intermetallic Rh3NiAl6(11-20) (P3m1, #156), slab thickness = 6.2 Å
functional: r2SCAN
nearest-neighbor distance averaged over all atoms: 2.469 angstrom
vertical distance between the film's topmost and bottommost nuclei: 4.127 angstrom
shortest interatomic distance d_min: 2.394 angstrom

intermetallic Ca2AuGa(110) (P4/mmm, #123), slab thickness = 5.0 Å
functional: PBEsol
nearest-neighbor distance averaged over all atoms: 2.940 angstrom
vertical distance between the film's topmost and bottommost nuclei: 2.855 angstrom
shortest interatomic distance d_min: 2.912 angstrom

ordered Ga0.8Al0.2P0.8Sb0.2(010) (Cm, #8), slab thickness = 5.9 Å
functional: HSE06
nearest-neighbor distance averaged over all atoms: 2.373 angstrom
vertical distance between the film's topmost and bottommost nuclei: 4.873 angstrom
shortest interatomic distance d_min: 2.312 angstrom

Fr2TaOCl5(100) (I4mm, #107), slab thickness = 14.2 Å
functional: HSE06
nearest-neighbor distance averaged over all atoms: 2.521 angstrom
vertical distance between the film's topmost and bottommost nuclei: 14.09 angstrom
shortest interatomic distance d_min: 1.730 angstrom

niobium molybdenum oxide (Nb2Mo2O11) (R-3m, #166), two-dimensional (2D) nanosheet, 1-layer slab
functional: HSE06+D3
nearest-neighbor distance averaged over all atoms: 1.792 angstrom
distance between the outermost atomic planes: 9.079 angstrom
lattice parameter a: 5.635 angstrom

RhNiCu4 (P4/mmm), (110) surface, 3.6 Å film
functional: PBEsol
nearest-neighbor distance averaged over all atoms: 2.423 angstrom
vertical distance between the film's topmost and bottommost nuclei: 1.772 angstrom
shortest interatomic distance d_min: 2.376 angstrom

Cd2HgSSe2(11-20) (P3m1, #156), slab thickness = 8.5 Å
functional: HSE06
nearest-neighbor distance averaged over all atoms: 2.553 angstrom
vertical distance between the film's topmost and bottommost nuclei: 7.075 angstrom
shortest interatomic distance d_min: 2.483 angstrom

barium zinc germanide (Ba3Zn2Ge4) (C2/m, #12), (001) surface plane, slab thickness = 8.9 Å
functional: r2SCAN
nearest-neighbor distance averaged over all atoms: 2.784 angstrom
vertical distance between the film's topmost and bottommost nuclei: 6.549 angstrom
shortest interatomic distance d_min: 2.434 angstrom